tetragonal VCs₂F₄ (I4/mmm), S_{F} center (next to 1 V), 1 in every 20 substituted
functional: DFT (PBEsol)
remark: not the ground state
substitution energy E_sub: 3.0 eV